Simulation summary

According to revTPSS, Fe2Ni2Co [P4/m] (superlattice period 1 + 1) (remark: doubtful: it includes the strain energy of another functional's geometry) has a formation energy of 0.0 eV/atom.
At the r²SCAN+D3(BJ) level, ZrSnSe2S2 [Cm] (superlattice period 1 + 1) shows a density of 4.838 g/cm³, a mean distance to the nearest neighbour of 2.585 Å, a lattice constant a of 13.68 Å, a lattice constant b of 3.726 Å, a lattice constant c of 6.554 Å and a β of the conventional cell of 117.4 °.
According to PBE+D3(BJ), a two-dimensional crystal of Al2TeSe (two monolayers in the same orientation, selenium above tellurium) has a binding energy of the two layers of 0.184 J/m².
According to PET-MAD-S 1.6 (machine-learned potential), Ga3PAsSb [Cm] has a shear modulus (Hill average) of 39.28 GPa, a Young's modulus (Hill average) of 97.30 GPa and a highest zone-centre vibration of the computed cell of 345.4 cm⁻¹.
At the LDA (VWN) level, C15 HfNi2 [Fd-3m] shows a calculated band gap of 0.0 eV.
At the DFT (LDA) level, a two-dimensional crystal of GeBi2Te4 shows an ionization potential of 5.4 eV.
At the DFT (LDA) level, a two-dimensional crystal of PtSSe (180°-twisted bilayer, Se-on-Se stacking) (remark: doubtful) shows an electron affinity of 5.1 eV.
According to DFT-PBEsol, TiAl [P-6m2] (superlattice period 1 + 1) (remark: doubtful: the average over energy may be far from the value at the Fermi level itself, and can even change the other way) has a density of states within about 0.4 eV of the Fermi level of 1.069 states/eV per atom.